DFT results

With DFT (LDA), we obtain for ordered Mo$_{0.5}$W$_{0.5}$S$_{3}$ (No. 12) (remark: doubtful: it includes the strain energy of another functional's geometry) an energy of mixing from MoS3 and WS3 in the Imma structure of -1.742 meV/atom.